r2SCAN+rVV10, from the Fermi surface predicts that BaMo2As2 (Cm) has a mean plasma frequency of 1.37 eV.

r2SCAN+rVV10 gives monoclinic CaCH (C2/m) a magnetic moment of 0.00 μB per atom.